Calculated properties

## Ni0.625Cu0.375WO4 (P2/c, No. 13), randomly mixed alloy
r2SCAN+U results
ΔE_mix: 7.5 meV per atom
regular-solution interaction parameter: 0.193 eV per shared site
net spin magnetization: 0.00 μ_B/atom